DFT results

## diamond cubic Si (space group Fd-3m, #227), substitutional zinc, spin magnetic moments of 1 and 0 μB in charge states -1 and -2, respectively
DD-r2SCAN results
remark: this level is far from its measurements
mass-weighted displacement ΔQ between charge states -1 and -2: 1.35 amu^½ Å
maximum ionic displacement between the -1 and -2 charge states: 0.09 angstrom

## Σ3 (110)/(114) asymmetric tilt boundary about [1-10] in CsCl-type NiAl
r2SCAN + Landauer transport results
remark: this method missed its lab check on pure metals' clean boundaries
area-specific resistance: 0.732 fΩ m²
⟨R⟩ for electrons impinging from the (110) grain: 43.4 %
⟨R⟩ for electrons impinging from the (114) grain: 41.9 %
ballistic Landauer conductance per unit area: 0.5823 ×10¹⁵ S/m²

## GaInO4Zn (space group P2/m, #10), oxygen interstitial, chemically ordered cations, lowest-energy relaxed structure in each charge state
HSE06 results
remark: the supercell may bias an open shell's anisotropy; not checked against measurements
ΔE_form at ε_vol = -1.5% (hydrostatic), q = +1, EF at VBM: 237 meV
ΔE_form at ε_vol = +1.5% (hydrostatic), q = +1, EF at VBM: -232 meV
strain-induced shift in formation energy under -2% in-plane biaxial strain on (001), q = +1, EF = E_VBM: -190 meV
strain-induced shift in formation energy under +2% in-plane biaxial strain on (001), q = +1, EF = E_VBM: 178 meV
formation energy relative to the unstrained crystal at -1% strain under [100] uniaxial stress, charge +1, Fermi energy at the valence band edge: -5 meV
formation energy relative to the unstrained crystal at +1% strain under [100] uniaxial stress, charge +1, Fermi energy at the valence band edge: 4 meV

## amorphous Ga-Zn oxide (Ga:Zn = 2:1), O atom (bonded to 2 Ga and 1 Zn; 3.76 Å from the defect) at interstitial H (charge -1; as a hydroxyl; nearest metals Ga at 2.5 Å, Ga at 2.5 Å, Zn at 2.6 Å, Zn at 2.7 Å and Ga at 3.1 Å)
r²SCAN results
remark: such values missed their lab check; a learned potential made the glass; metals trap two of the electrons, and in HSE06 such forms are almost never as stable as charge +1; includes a lasting rearrangement of the glass
¹⁷O C_Q: -3.77 MHz
asymmetry parameter η of the electric field gradient tensor: 0.77

## clean (110) facet of Mo, reaction Mo(NMe2)4 → Mo(NMe2)3* + NMe2* (Mo(NMe2)4 = tetrakis(dimethylamido)molybdenum) at a full inhibitor layer of aniline (bound by aniline → C6H6N* + ½ H2; 2.6 per nm²), less one molecule per cell,, 1.54 nm² supercell
rev-vdW-DF2//r2SCAN+rVV10 results
remark: not checked against measurements; an unconfirmed saddle; its electronic state is in doubt
ETS − EIS, with the adsorbed state as initial state (IS): 1.27 eV

## monoclinic HfO2 (space group P21/c), Zr on Hf's site next to interstitial N, charge +3, C1 symmetry, local vibrational mode: the 2nd highest of 2
RPBE at r2SCAN's lattice results
remark: its lab check passed, but had no case like this; the structure may be metastable in r2SCAN; may lie within the host's longitudinal optical band
harmonic wavenumber for a supercell of 96 lattice sites with single-k-point sampling: 833 1/cm

## gaseous AsS2, name: arsenic disulfide
ωB97X-D3(BJ) results
harmonic frequency 1 of 3 (lowest to highest): 172 1/cm
harmonic frequency 2 of 3 (lowest to highest): 522 1/cm
harmonic frequency 3 of 3 (lowest to highest): 553 1/cm

## reaction CH3CH(CH)NC(CH3)NCH(CH)CH3* + O* → CH3CH(C)NC(CH3)NCH(CH)CH3* + OH* on the Co(0001) surface
RPBE//rev-vdW-DF2 results
remark: not checked against measurements
reaction energy with each species adsorbed separately: 0.11 eV

## NTi (space group Fm-3m, #225), substitutional Sc on the Ti site at the coherent (111) twin boundary with the mirror plane on the cation layer
r²SCAN results
remark: not checked against measurements
segregation energy at the site closest to the fault plane (negative = bound): 0.127 eV
segregation energy at the lowest-energy site near the fault (negative = bound): -0.045 eV
Δγ per 1% of sites (dilute random solution estimate): 4.3 mJ/m²

## gas-phase dissociation SiF2(NHtBu) → SiF2 + NHtBu
PBE0-D3(BJ)//ωB97X-D3(BJ) results
remark: not checked against measurements
BDE at 0 K: 2.43 eV

## isolated nickel atom on a free-standing hexagonal BN monolayer with a quadruple vacancy, formed by removing one N atom and the three atoms bonded to it, saddle-point geometry for through-sheet diffusion
r2SCAN+rVV10 results
perpendicular distance from the mid-plane of the sheet: 0.00 angstrom
QTAIM charge of Ni: 1.03 e
Hirshfeld-partitioned spin magnetization on Ni: 0.54 μ_B
total spin magnetic moment: 2 μ_B
minimum Ni–N distance: 1.71 angstrom
deformation energy of the sheet: 1.00 eV

## B20 CoSi (space group P213, #198)
LAK results
remark: not checked against measurements
combined area of the spin-up and spin-down Fermi surfaces: 2.36 Å⁻²
Fermi velocity averaged over the Fermi surface: 1.72 ×10⁵ m/s
N(EF): 0.129 states/(eV atom)

## clean (0001) facet of Ru, reaction SiMe2(nBu)(NMe2) → SiMe2(nBu)* + NMe2* (SiMe2(nBu)(NMe2) = butyl(dimethylamino)dimethylsilane), lateral cell area 1.01 nm², under 10 Pa of gas
transition-state theory on r2SCAN+rVV10 results
remark: this method missed its lab check on sticking probabilities; a lower path may exist; crowded by its periodic images; the product can fall back, so it assumes a further step that takes 1 s; with estimated vibrations
lg(r_net / s⁻¹) per site, competing pathways excluded, T = 150 °C: 0.2
lg(r_net / s⁻¹) per site, competing pathways excluded, T = 250 °C: 2.4
lg(r_net / s⁻¹) per site, competing pathways excluded, T = 350 °C: 2.6
lg(r_net / s⁻¹) per site, competing pathways excluded, T = 450 °C: 0.4

## the gas-phase dissociation GaClI⁺ → GaI + Cl⁺
ωB97M-V//ωB97X-D3(BJ) results
remark: not checked against measurements
D(0 K): 7.41 eV

## EtCOOH adsorbed on α-cristobalite SiO2(101) with 2.4 OSiMe3 and 2.4 OH per nm², molecular adsorption, coverage 0.61 nm⁻²
r2SCAN+rVV10 results
remark: distant slab atoms move, so it may depend on the cell's size; one of several forms of this termination; at best metastable, as a reacted form is lower in r2SCAN+rVV10
shortest O-H···O hydrogen bond length, from the adsorbate's H to the acceptor: 1.70 angstrom
largest-magnitude change in C-O bond length on adsorption (signed): -0.029 angstrom
largest-magnitude change in O-H bond length on adsorption (signed): 0.023 angstrom

## amorphous indium gallium zinc oxide (In:Ga:Zn = 1:3:2 in atomic ratio) with interstitial hydrogen, simulation cell of 168 atoms, sample ID 3
HSE06 results
remark: a learned potential made the glass; not checked against measurements; the RPA puts such levels lower in energy
position of the (+1/-1) defect level below the bottom of the conduction band (energetically most favourable site for each charge, hydride centres only at -1): -0.86 eV
depth of the thermodynamic transition level ε(+1/-1) below the CBM, using the most stable site for each charge: -0.56 eV

## gaseous NbCl2, name: niobium dichloride
CCSD(T)//ωB97X-D3(BJ) results
remark: not checked against measurements; a ground state's spin is unsure
EA_adiab: 1.37 eV
VDE of the anion: 1.40 eV

## Cu (space group Fm-3m, #225), pair of substitutional F and S atoms on the Cu sublattice, periodic simulation cell of 108 sites
r²SCAN results
remark: not checked against measurements; the two sharing one site, which wasn't tried, may be lower; only an order of magnitude, with no vibrational entropy
common logarithm of the equilibrium pair formation constant at 100 °C (pairs over the product of unbound solutes, each normalised per host atom, at infinite dilution): 6.6
common logarithm of the equilibrium pair formation constant at 400 °C (pairs over the product of unbound solutes, each normalised per host atom, at infinite dilution): 3.7

## slab model of the cubic ZrO2 (111) surface (Fm-3m, free-standing, 8 cation layers), bare surfaces, constrained to its original symmetry
PBEsol on r2SCAN+rVV10 geometries results
remark: not checked against measurements; keeps its phase only while its symmetry is held
surface energy γ (mean of both faces): 1.02 J m-2
excess energy over the monoclinic bulk crystal (space group P21/c): 321.0 meV per cation
absolute vacuum-level difference between the two surfaces: 0.00 eV

## substrate-free HfO2 film 6 cation layers thick, cut parallel to the (101) plane of the tetragonal P42/nmc crystal, indexing cell: 3.6 × 3.6 × 5.2 Å, surfaces: bare, defects per 45 Å² cell: 2 Gd_Hf and 1 V_O, dopant position: outermost cation layer
r2SCAN+rVV10 results
remark: this method missed its lab check; the doped film is only metastable; the doped film is only metastable with the dopants in the middle
energy of segregation from the middle of the film (negative if exothermic): -0.781 eV per Gd

## near-interface Si dangling bond (back bonds: 2 Si, 1 O) in SiO2 on Si(001), 1.2 Å into the Si from interface 1, total charge 0, reaction: Si-H + H2O → Si-OH + H2
RPBE + transition-state theory with a kT/h prefactor results
remark: one path at one site in one model; not checked against measurements
log10(kf/s⁻¹) with zero-point energy correction at 125 °C: -4.1
log10(kf/s⁻¹) with zero-point energy correction at 400 °C: 3.1

## methylated silica glass (SiCOH) with three Si atoms for every two methyl groups (simulation cell Si27C18O45H54), one He atom, energetically preferred site in one glass model, centered 2.83 Å from the nearest atom of the unperturbed network, closest approach He–H at 2.83 Å
rev-vdW-DF2 on r2SCAN+rVV10 geometries results
remark: not checked against measurements; the glass is a bond-switching model
E_sol (vs. free gas, < 0 if bound): -0.06 eV

## Hf0.5Zr0.5O2 in the monoclinic P21/c structure with 3.12% O-site vacancies, uncompensated, epitaxially strained to the (001) plane of the polar phase at 0% biaxial strain, in its own lowest-energy orientation, single Hf16Zr16O62 SQS
LDA results
remark: not checked against measurements
shortest lattice parameter of the pseudocubic cell: 4.998 angstrom
intermediate pseudocubic lattice parameter: 5.195 angstrom
longest edge of the pseudocubic cell: 5.195 angstrom

## (O2)_i in amorphous In–Ga–Zn–O (In:Ga:Zn = 3:2:1), site: beside a void, form at q = 0: triplet O2, metal bonds: none on either O
HISS results
remark: a learned potential made the glass; not checked against measurements, and a related check on crystals missed; one site in one model; includes a lasting rearrangement of the glass
(0/−2) defect level below the bottom of the conduction band: 0.41 eV
(−1/−2) defect level below the bottom of the conduction band: 0.60 eV

## an O vacancy near the interface of amorphous HfO2 on amorphous Al2O3, 0.5 Å into the amorphous HfO2 from interface 2, at a site bonded to 1 Al + 3 Hf
HSE06 results
remark: one site in one model; a metastable level; not converged with the cell's size; this method missed its lab check; includes rebonding
vertical charge transition level above the VBM of amorphous HfO2 (charge -1 → -2): 5.62 eV
Franck-Condon relaxation energy in charge state -2 after the vertical transition from -1: 1.77 eV
vertical charge transition level above the VBM of amorphous HfO2 (charge -2 → -1): 2.89 eV
Franck-Condon relaxation energy in charge state -1 after the vertical transition from -2: 0.96 eV
mass-weighted displacement ΔQ between charge states -1 and -2: 15.0 amu^½ Å

## bixbyite In2O3 (space group Ia-3, #206), nitrogen substituting for oxygen neighboring nitrogen substituting for oxygen, lowest-energy structure taken separately for each charge
r²SCAN results
remark: the supercell may bias an open shell's anisotropy; not checked against measurements
minimum eigenvalue of the elastic dipole tensor P(q = +3), electron chemical potential at the VBM (positive for a defect that expands the host): 11.2 eV
middle principal elastic dipole moment at charge +3, Fermi level at VBM (sign convention: positive expands the crystal): 16.2 eV
P1 in the +3 charge state for EF = Ev (elastic dipole principal values ordered P1 ≥ P2 ≥ P3, positive for dilatation of the crystal): 17.9 eV

## reaction Mo(NH2)(Cp)* → Mo(Cp)* + NH2* on Mo/N-terminated β-Mo2N(001)
optB88-vdW//rev-vdW-DF2 results
remark: this method puts whole depositions too far uphill
reaction energy with each species adsorbed separately: 0.37 eV

## product complex of the gas-phase silylation Rh(EtCp)(CO)2 + SiH4 → Rh(SiH3)(CO)2 + EtCpH, singlet; EtCpH: 1-ethylcyclopentadiene
PBE0-D3(BJ)//ωB97X-D3(BJ) results
remark: not checked against measurements
enthalpy at 298 K with respect to the infinitely separated reactants: 10.2 kJ/mol

## polar orthorhombic (Pca21) ZrO2 with Mg on 3.12% of the cation sites and compensating vacancies on 1.56% of the O sites, (001) film at -2% biaxial strain, one quasi-random Zr31MgO63 cell, uniform polarization reversal with the polar and spacer layers swapping roles
LDA results
remark: not checked against measurements
transition-state energy for polarization switching, relative to the initial polar state: 42.1 meV per formula unit
end-point energy difference of the switching path (final minus initial) at fixed dopant arrangement: 26.8 meV per formula unit
half of the polarisation reversal 2P_s along the c-axis: 56.7 μC cm⁻²

## monoclinic Ga2O3, silver substituting for gallium, Ga sublattice position coordinated by 6 O atoms, mean separation 2.00 Å, total spin magnetization 1 μB (charge state +1), 2 μB (charge state 0)
HISS results
remark: such values missed their lab check
energy released on relaxing charge state +1 from the equilibrium geometry of charge state 0 to its own: 1.01 eV
electron–phonon coupling strength (Huang–Rhys factor) in charge state +1, from the geometry of charge state 0: 20
effective mode energy in charge state +1, one-dimensional +1/0 configuration coordinate: 43 meV
energy released on relaxing charge state 0 from the equilibrium geometry of charge state +1 to its own: 1.19 eV
electron–phonon coupling strength (Huang–Rhys factor) in charge state 0, from the geometry of charge state +1: 25
effective mode energy in charge state 0, one-dimensional +1/0 configuration coordinate: 42 meV

## a-Si3N4 with an areal density of 4.3 per nm² for NH2 and 4.3 per nm² for NH, reaction Mo(CO)6 → Mo(CO)5* + CO at a full inhibitor layer of CF3COOH (bound by CF3COOH + NH2* → C2O2F3* + NH3; 3.4 per nm²), less one molecule per cell,, lateral cell area 1.16 nm², under 10 Pa of gas
transition-state theory on r2SCAN+rVV10 results
remark: not checked against measurements; its edge-sharing tetrahedra may be unusually reactive; one patch of a glass that a learned potential made; the slab has a lower form; with estimated vibrations
log10 of the frequency factor for reaction of the adsorbed molecule in s⁻¹ at 250 °C: 11.5
log10(k/s⁻¹) from the adsorbed state at 250 °C: -2.1

## AlIr (space group Pm-3m, #221), unsupported Ø 1.33 nm nanowire with [111] axial orientation, made, periodic Al27Ir27 cell of 54 atoms, current parallel to the wire, at 300 K
RPBE on rescaled r2SCAN geometries results
remark: not checked against measurements; functionals differ widely on its moments; its moments gain little, and may vanish with more k-points; the k-mesh may miscount a channel
ballistic conductance Gb: 7.06 G₀
ballistic conductance normalised to cross-sectional area: 0.382 ×10¹⁵ S/m²
(G_bal/A)/(G_bal/A)_bulk: 1.17
σ/σ_bulk (same constant τ): 0.350